Calculated properties

rev-vdW-DF2 run on W3MoSe8 (Pmm2), +1.6% uniaxial strain along [100] (remark: doubtful) finished: effective mass of electrons = 0.77 mₑ
PBE+D3(BJ) run on In4TeSeS2 (No. 156) (remark: doubtful: the gap is so narrow that the bands may be inverted) finished: effective mass of electrons = 0.07 mₑ
mBJ run on Y3Si6N11 (No. 100), -2% uniaxial strain along [001] finished: effective mass of electrons = 2.18 mₑ
DFT-PBE run on indium monoselenide (InSe), 2D sheet, +4% uniaxial strain along a shortest lattice vector finished: effective mass of electrons = 0.38 mₑ
PBE+D3(BJ) run on InGaS2 (P-6m2) finished: effective mass of electrons = 0.16 mₑ
DFT-PBEsol run on In5GaP6 (P3m1), -0.75% uniaxial strain along [0001] finished: effective mass of electrons = 0.07 mₑ
DFT-PBE run on ordered Ge0.25Si0.75 (No. 164) finished: effective mass of electrons = 0.30 mₑ
DFT-r2SCAN run on Pb8Cd2S5Te5 (Cm), -1% uniaxial strain along [100] finished: effective mass of electrons = 0.27 mₑ
DFT (LDA) run on magnesium lead oxide MgPbO2 (No. 99) finished: effective mass of electrons = 0.55 mₑ
DFT-PBEsol run on rubidium sodium sulfide RbNa5S6 (No. 38), +1.5% biaxial strain in the (010) plane finished: effective mass of electrons = 0.36 mₑ
revPBE run on indium aluminum nitride InAl2N3 (No. 9), -2.25% biaxial strain in the (001) plane finished: effective mass of electrons = 0.25 mₑ
DFT-r2SCAN run on zinc-blende germanium carbide (No. 216) finished: effective mass of electrons = 0.32 mₑ
DFT-PBEsol run on MgZnSi2N4 (Pc), +2.4% uniaxial strain along [010], other dimensions held finished: effective mass of electrons = 0.33 mₑ
revTPSS run on SrPbAsI (No. 25) (remark: doubtful: the gap is so narrow that the bands may be inverted) finished: effective mass of electrons = 0.77 mₑ
DFT-PBE run on MgCd2ZnS4 (I-4) finished: effective mass of electrons = 0.18 mₑ
r2SCAN+rVV10 run on SnSiO4 (P63mc) finished: effective mass of electrons = 0.51 mₑ